Q: What does HSE06 give for Sr(N3)2 [C2/c, monoclinic]?
A: The calculated bandgap is 4.5 eV.

Q: What does r2SCAN+D3 give for SrGa2Se4 [Ama2, orthorhombic]?
A: The enthalpy of formation is -1.2 eV atom⁻¹.

Q: What does r2SCAN+rVV10 give for ordered AgI0.5Br0.5 [P4/mmm, tetragonal]?
A: The calculated bandgap is 0.9 eV.

Task: estimate the PBE result for LiBeP [P4/nmm].
Answer: shear modulus 43 GPa and elastic modulus 105 GPa

Q: What does HSE06 give for KMg4P3 [R-3m]?
A: The calculated bandgap is 1.9 eV.

Q: What does PBEsol give for HfMoTe2S2 [P3m1, trigonal]?
A: The average volume per atom is 24 Å³ per atom.

Task: estimate the r2SCAN+rVV10 result for LaIrSe2S [Pnma, orthorhombic].
Answer: net magnetic moment μ 0.0 Bohr magnetons per atom

Task: estimate the r2SCAN+rVV10 result for K2HgBr4 [Pbam, orthorhombic].
Answer: density ρ 4.34 g cm⁻³ and cohesion energy 2.59 eV atom⁻¹

Task: estimate the r2SCAN result for NiPd [I41/amd, tetragonal].
Answer: density ρ 10.61 g cm⁻³, ΔE vs. competing phases 59 meV/atom, cohesion energy 4.33 eV atom⁻¹ and D(EF) 1.21 per eV per atom

Q: What does r2SCAN give for Sr4NiGe3O12 [C2/m, monoclinic] (spin polarisation off)?
A: The enthalpy of formation is -2.3 eV atom⁻¹.

Task: estimate the r2SCAN result for CsHgCl3 [P63/mmc].
Answer: density ρ 4.65 g cm⁻³, ΔE vs. competing phases 27 meV/atom and cohesion energy 2.42 eV atom⁻¹

Task: estimate the r2SCAN with independent particles and HSE06's gap, at long wavelengths result for ZrTaN3 [Pnma, orthorhombic] (gap: HSE06, wavelength: 589, thickness: 500).
Answer: independent-particle refractive index in the long-wavelength limit 3.20 and long-wavelength birefringence in the independent-particle approximation 0.217

Task: estimate the r2SCAN result for Mn3AgC [Pm-3m, cubic].
Answer: net magnetic moment μ 0.0 Bohr magnetons per atom

Task: estimate the r2SCAN+rVV10 result for Cs2NaMn3P3 [P4/nmm, tetragonal].
Answer: calculated minimum direct band gap 0.84 eV

Task: estimate the PBE result for Y2RuIrGa2 [Pmc21, orthorhombic].
Answer: enthalpy of formation -0.7 eV atom⁻¹

Q: What does r2SCAN give for Cu2Fe4S7 [C2]?
A: The enthalpy of formation is -0.5 eV atom⁻¹.